Calculated properties

Q: What does B3LYP-D4/C-PCM with no outer waters give for the [Pb(SO$_{4}$)$_{2}$(H$_{2}$O)$_{3}$]²⁻ dianion in the aqueous phase (roughly square pyramidal, singlet, ligand bound by 2 sulfuryl O; ligand, in any protonation state: sulfate)?
A: The O-H bond distance (most positive H) is 0.970 Å, the zero-point vibrational energy is 281.6 kJ mol⁻¹ and the coordination number of lead is 5.

Task: estimate the PBEsol on HSE06 geometries result for F on O's site next to Lu on Hf's site in monoclinic HfO2 in P21/c (charge -1, spin 1/2, on the O site with 3 Hf at a mean 2.08 Å, about C1 symmetry, nucleus: Lu with 6 O at 2.14 to 2.32 Å and 1 F at 2.23 Å, part of the defect, 4.22 Å from the atom with the most spin) (remark: the isotropic part lacks core polarization).
Answer: isotropic hyperfine constant a$_{iso}$ of lutetium-175 0.09 MHz and anisotropic ¹⁷⁵Lu hyperfine constant b (A∥ = a + 2b) 0.27 MHz

Task: estimate the PBEsol ΔSCF on HSE06 geometries result for an O atom (bonded to 1 Si at 1.59 Å and 1 Hf at 1.99 Å with an angle of 141°; 4.6 Å from the defect's centre; 1.3 Å into the amorphous SiO2 from the interface) at an O vacancy (charge -1; spin moment 1 μB; 0.6 Å into the amorphous SiO2 from the interface) in a stack of monoclinic HfO2(001) on amorphous SiO2 (remark: atoms' shifts narrowly missed their lab check; one small model of the interface; includes this model's interface dipole).
Answer: initial-state component of the O 1s CLS vs. the mean line in the interior of pristine m-HfO$_{2}$ -1.15 eV and final-state term of ΔE$_{B}$(O 1s) relative to the mean E$_{B}$ inside defect-free monoclinic HfO$_{2}$ 0.82 eV

Task: estimate the HSE06 result for interstitial Au in rhombohedral LaAlO3 in R-3c (remark: a further charge may be stable; a lower state may be missing; the guest may have taken a host atom's site; this method missed its lab check).
Answer: lower limit of the stable charge states -1 e

Q: What does RPBE on rescaled r²SCAN geometries give for a substrate-free layer, 1.4 nm thick, parallel to the (11-20) plane of Ni$_{2}$Al$_{3}$ in P-3m1 (thickness of 7 atomic planes) (remark: this method missed its lab check on elements' work functions)?
A: The work function is 4.60 eV.

Q: What does r²SCAN on HSE06 geometries give for a Tc-for-Ti substitution in antiferrodistortive strontium titanate (charge -1, spin 1, about C2h symmetry, nucleus: Ti with 6 O at 1.92 to 1.99 Å, 3.9 Å from the atom with the most spin, mean of 2 alike) (remark: not checked against measurements; some of the distortion may be the host's own; the sign means little, as η is near 1)?
A: The nuclear quadrupole coupling constant C$_{Q}$ of ⁴⁷Ti is 1.92 MHz.

Task: estimate the r²SCAN result for interstitial Ni in amorphous GeSe (charge state q = +3, lowest-energy site per supercell, averaged over supercells) (remark: a learned potential made the glass; charge or spin leaves the guest in some cells).
Answer: Ni Bader charge 0.15 e and M$_{tot}$ 1 Bohr magnetons

Task: estimate the r²SCAN+rVV10 result for a CuBiP$_{2}$Se$_{6}$ monolayer with the CuInP$_{2}$S$_{6}$ prototype structure (paraelectric phase, on the ferroelectric lattice) (remark: not checked against measurements).
Answer: E − E$_{polar}$ 108.17 meV per 10-atom cell

Task: estimate the harmonic transition-state theory on optB88-vdW//rev-vdW-DF2 result for H loss from CH$_{2}$C* to give CHC* and H* on the Al-terminated (110) facet of Al$_{3}$Ti already carrying 10.7 C adatoms per nm² (lateral cell area: 1.4 nm²) (remark: the same calculation in rev-vdW-DF2 missed its lab check on clean surfaces' barriers; the surface itself rearranges; the layer rearranges into a lower form than its reference; the layer has a lower arrangement that the search missed; counts from the reactant's rearranged layer; may include a further rebuilding of the surface).
Answer: log₁₀ of the forward rate constant k$_{f}$ (s⁻¹) at 200 °C 7.4, log₁₀ of the forward rate constant k$_{f}$ (s⁻¹) at 300 °C 8.4 and log₁₀ of the forward rate constant k$_{f}$ (s⁻¹) at 400 °C 9.1

Q: What does GGA-PBEsol give for an O-for-S substitution in 2H-molybdenum disulfide (2H polytype, lattice parameters from experiment, C3v defect in the 0 charge state)?
A: The average distance between the defect O atom and 3 neighboring Mo atoms is 2.060 Å.

Q: What does r²SCAN give for an additional N atom in a-Ti$_{35}$Si$_{22}$N$_{43}$ (in one cell, at the highest saddle of the easiest endless path, with nearby atoms Si 1.71, Ti 1.92, Ti 2.15 Å away) (remark: a learned potential made the glass)?
A: The lowest of three N normal-mode frequencies (imaginary), host fixed is 278 cm^-1, the N vibrational frequency (host atoms fixed, middle of three modes) is 389 cm^-1 and the vibration frequency of the stiffest of the three nitrogen modes in a static host is 848 cm^-1.

Task: estimate the PBEsol on r²SCAN geometries result for one impact of a neutral 35 eV Ar atom on bare amorphous Al$_{2}$O$_{3}$ (normal incidence, impact line 0.79 Å from an O atom 0.6 Å below the top and 0.88 Å from an Al atom 1.2 Å below the top, slab at 0 K, at peak force on the projectile) (remark: not checked against measurements; one trajectory, not a mean; a learned potential made the glass).
Answer: potential energy V (zero for the slab at rest with the projectile far away) 17.09 eV

Task: estimate the r²SCAN on HSE06 geometries result for an oxygen divacancy in zircon (ZrSiO$_{4}$) (charge +1, spin 1/2, about C2v symmetry, nucleus: O with 1 Si at 1.65 Å and 2 Zr at 2.15 to 2.29 Å, 1.65 Å from the atom with the most spin, mean of 2 alike) (remark: in a test radical the isotropic part was over 25% off the all-electron value).
Answer: ¹⁷O Fermi contact term -4.63 MHz and uniaxial hyperfine constant b of the oxygen-17 nucleus (A∥ = a + 2b) -4.65 MHz

Task: estimate the r²SCAN result for a Te-for-O substitution in bixbyite indium oxide in Ia-3 (overall spin moment 1 μB when the defect charge is +1, 0 μB when it is 0) (remark: one charge is never the lowest (negative U); this method missed its lab check).
Answer: (+/0) charge transition level above the VBM 1.45 eV and (+/0) charge transition level below the CBM 0.22 eV

Task: estimate the LAK on r²SCAN geometries result for an O atom (bonded to 3 In at 2.13 to 2.15 Å) in amorphous In-Zn mixed oxide with a molar In-to-Zn ratio of 5:1 (melt-quench model no. 7, without defects) (remark: such values missed their lab check; a learned potential made the glass; the sign means little, as η is near 1).
Answer: ¹⁷O quadrupole coupling constant (C_Q) 2.52 MHz

Q: What does r²SCAN give for interstitial K in amorphous Ru$_{70}$Ta$_{30}$ (relaxed from the largest voids, site-averaged) (remark: not checked against measurements; a learned potential made the glass; other atoms move most in some hops)?
A: The insertion energy at the transition state of the easiest hop, with respect to bulk K is 6.98 eV.

Task: estimate the HISS result for a Re-for-Mg substitution in magnesium oxide (MgO) (overall spin moment 2 μB when the defect charge is +3, 3 μB when it is +2) (remark: such values missed their lab check).
Answer: luminescence band width at 0 K for capture of an electron by the defect with charge +3 0.78 eV

Q: What does GGA-PBEsol give for the band of the O-H stretch of weakly hydrogen-bonded OH bonded to Hf and Si (mixed with the O-H stretch of weakly hydrogen-bonded OH bonded to Si; one mode per cell) at the reacting site after the step O-HfBr3* + H → O-HfBr2* + HBr (earlier: HfBr4 binds at O-H and loses Br as HBr) on (101) surface of α-cristobalite SiO$_{2}$ with 4.9 Q³ silanols/nm² (A$_{cell}$ = 1.6 nm²) (remark: the product may have lower forms)?
A: The bond length averaged over the stretching bonds is 0.995 Å.

Task: estimate the G0W0@ωB97X-D3(BJ)//ωB97X-D3(BJ) result for gaseous SnF4(py) (name: tetrafluoro(pyridine)tin) (remark: not checked against measurements).
Answer: electron binding energy of occupied level 20, numbered downward from the highest with degenerate levels taken together 26.7 eV, electron binding energy of occupied level 21, numbered downward from the highest with degenerate levels taken together 30.9 eV, electron binding energy of occupied level 22, numbered downward from the highest with degenerate levels taken together 35.0 eV and electron binding energy of occupied level 23, numbered downward from the highest with degenerate levels taken together 35.7 eV

Q: What does GGA-PBEsol give for the band of the C-H stretch of CH3 bonded to N (mixed with the symmetric C-H stretch of CH3 bonded to N; the lower in wavenumber of 2 such; one mode per cell) at the reacting site before the step N-Hf(NH2)(NMe2)2* + NH3 → N-Hf(NH2)2(NMe2)* + HNMe2 (earlier: Hf(NMe2)4 binds at N-H and loses NMe2 as HNMe2, then NH3 replaces the grafted group's NMe2 with NH2, releasing HNMe2) on β-Si$_{3}$N$_{4}$(0001) surface terminated with 6.0 NH$_{2}$ and 6.0 NH per nm² (A$_{cell}$ = 1.5 nm²)?
A: The bond length averaged over the stretching bonds is 1.116 Å.

Q: What does HSE06 on r²SCAN geometries give for an O atom (bonded to 2 In and 2 Zn; 3.74 Å from the defect) at an O vacancy with one H 2.2 Å away (charge -1; as H on metal; the missing O was bonded to 1 Ga and 2 Zn; the metals nearest to the vacant site are Zn at 1.6 Å, Ga at 1.7 Å, Zn at 1.7 Å, Zn at 2.7 Å and Zn at 3.3 Å) in a-InGaZnO$_{4}$ (remark: such values missed their lab check; a learned potential made the glass; it may ionize in a larger cell; metals trap two of the electrons, and in HSE06 such forms are almost never as stable as charge +1)?
A: The ¹⁷O quadrupole coupling constant (C_Q) is -3.23 MHz.

Task: estimate the HSE06 result for B on Al's site in GaAl7N8 in Cm (an ordered alloy, on the 4b site with 4 N neighbours at a mean 1.89 Å, with the pure elements as reservoirs) (remark: not checked against measurements).
Answer: defect formation energy of the +1 charge state for E$_{F}$ at the valence band edge 1.92 eV

Task: estimate the PBE0-D3(BJ)/SMD//B3LYP-D4 result for the oxidation of the Ge–Si bond in SiGe (modeled as a GeH$_{3}$-SiH$_{3}$ cluster) by H$_{2}$O$_{2}$ together with F⁻ in aqueous solution (3 additional explicit water molecules, 1 M preassociated etchant, stepwise oxidation) (remark: this method missed its lab check).
Answer: G(reactant complex) − G(separated reactants) at 25 °C 23.1 kJ mol⁻¹, G$_{rel}$ of the 1st TS (forming Si–F bond, 25 °C, zero at separated reactants) 51.3 kJ mol⁻¹, G(INT1) − G(separated reactants) at 25 °C with the bond intact 43.6 kJ mol⁻¹, Gibbs free energy of the second intermediate (bond cleaved, nothing in its place) relative to the separated reactants at 25 °C 62.0 kJ mol⁻¹, free energy of the third intermediate referenced to infinitely separated reactants (bond cleaved, no new group in its place) at 25 °C 57.9 kJ mol⁻¹ and Gibbs energy of the fourth transition state relative to the separated reactants (Ge-O forms and O-O breaks, 25 °C) 95.7 kJ/mol

Q: What does PBEsol on rescaled r²SCAN geometries give for Ar bound to the Ta vacancy in tantalum nitride (TaN) in P-6m2 (Ar neighbors: 6 N + 8 Ta, incl. vacancy formation energy, μ(Ar) from Ar(g), μ(Ta) from elemental Ta) (remark: not checked against measurements)?
A: The heat of solution without zero-point correction is 10.07 eV and the energy of solution corrected for zero-point vibrations using r2SCAN frequencies is 10.13 eV.

Task: estimate the r²SCAN result for an O atom (bonded to 4 In; 3.45 Å from the defect) at an O vacancy holding one H (charge -1; as H on metal; the missing O was bonded to 4 In; nearest metals In at 2.0 Å, In at 2.3 Å, In at 2.3 Å, In at 2.3 Å and In at 3.6 Å) in amorphous In-Ga mixed oxide with a molar In-to-Ga ratio of 3:1 (remark: not checked against measurements; a learned potential made the glass; it may ionize in a larger cell; metals trap two of the electrons, and in HSE06 such forms are almost never as stable as charge +1; without the cell's charged background, about 0.2 eV higher per unit of positive charge; with the core hole its sign may differ).
Answer: O 1s binding energy shift in the initial-state approximation, relative to the O mean in the pristine film 0.22 eV and initial-state ΔBE(O 1s) vs. the same atom without the defect -0.23 eV

Q: What does r²SCAN+rVV10 give for polar orthorhombic (Pca21) HfO2 with Ba on 3.12% of the cation sites and Nb on 6.25% of the cation sites (stress-free, one quasi-random Hf29Nb2BaO64 cell, uniform polarization reversal with the polar and spacer layers swapping roles) (remark: this method missed its lab check; another path to the same state is lower; real films switch at far lower fields)?
A: The ideal coercive field from the steepest point of the switching energy profile, forward is 14.0 MV/cm and the intrinsic switching field from the maximum slope of the energy path, backward is 11.9 MV/cm.

Q: What does r²SCAN give for an O vacancy holding one H (charge +1) in amorphous In-Ga mixed oxide with a molar In-to-Ga ratio of 1:5 (remark: not checked against measurements; a learned potential made the glass; without the cell's charged background, about 0.2 eV higher per unit of positive charge; with the core hole its sign may differ; some sites aren't minima in HSE06; some sites include a lasting rearrangement of the glass)?
A: The defect-induced change in the average initial-state 1s binding energy of the same oxygen atoms within 4 Å of the defect (mean across 24 sites) is 0.14 eV, the initial-state O 1s ⟨E$_{B}$(with defect) − E$_{B}$(without defect)⟩ over the same O atoms within 4 Å of the defect (minimum of 24 sites) is -0.07 eV and the initial-state O 1s core-electron binding energy shift (ΔCEBE) from the same atoms in the defect-free host, averaged over O within 4 Å of the defect, maximum of 24 sites sampled is 0.33 eV.

Q: What does PBEsol on HSE06 geometries give for Al on Ga's site next to Mn on Ga's site in wurtzite GaN in P63mc (charge -1, spin 5/2, about C1 symmetry, nucleus: Ga with 4 N at 1.90 to 1.96 Å, 3.2 Å from the atom with the most spin, mean of 2 alike)?
A: The C$_{Q}$(⁶⁹Ga) is -11.8 MHz and the atomic spin population (Voronoi partitioning) is 0.015 electrons.

Task: estimate the r²SCAN+rVV10 result for HfO$_{2}$ with the monoclinic P21/c structure and dual cation substitution by Ba (3.12%) and Mo (3.12%) (zero pressure, one Hf$_{30}$BaMoO$_{64}$ SQS) (remark: not checked against measurements).
Answer: ΔE relative to the polar Pca2_1 phase -31.2 meV per formula unit

Task: estimate the HSE06 result for Mg on Ti's site in anatase TiO2 in I41/amd (net spin 1 μB at charge -1 and 0 μB at charge -2) (remark: one charge is never the lowest (negative U); the host also self-traps holes; such energies were too low in their lab check).
Answer: E$_{abs}$ for hole photoemission to the valence band from q = -1 (vertical) 2.54 eV

Q: What does HSE06+D3(BJ) give for a single O vacancy near where noncrystalline Al$_{2}$O$_{3}$ meets the (001) face of SnO (at a depth of 1.5 Å in amorphous Al$_{2}$O$_{3}$ from interface 2, 3-fold coordinated by Al) (remark: one site in one model)?
A: The net spin polarization N↑ − N↓ in charge state 0 is 0.00 Bohr magnetons and the minimum Al–Al distance across the vacancy (q = 0) is 2.87 Å.

Task: estimate the RPBE on r²SCAN geometries result for Pt diffusing by the vacancy mechanism in titanium disilicide (TiSi$_{2}$) in Cmcm (substituting for Ti, with an Ti vacancy partner, cell setting a < c < b) (remark: not checked against measurements; activation energies built on it missed their lab check).
Answer: diffusion barrier along [001] 3.68 eV, upper bound on the 3D migration barrier 5.50 eV and highest transition-state energy among the impurity hops, referenced to the ground-state impurity–vacancy complex 3.68 eV